DFT results

Within r2SCAN+rVV10, C10H8N14Zn in P-1, no. 2 is found to have an electron effective mass of 13.00 electron masses.